Formula  Space group  System  experiment  Method  Theoretical band gap [eV]
CaO  Pm-3m  at 2 GPa  CaO (Fm-3m) at ambient pressure: band gap 7.03 eV  SCAN+rVV10  3.2
MgZn3Se4  Cm  Cm order with 46% unlike pairs  -  HSE06  2.6